Calculated properties

adsorbed SiO on Mo(111); detailed balance with unit sticking on r2SCAN+rVV10//rev-vdW-DF2 (remark: the same calculation in rev-vdW-DF2 missed its lab check on binding energies); log10 of the desorption rate constant in s⁻¹ (200 °C) -33.0; log10 of the desorption rate constant in s⁻¹ (300 °C) -24.4; log10 of the desorption rate constant in s⁻¹ (400 °C) -18.4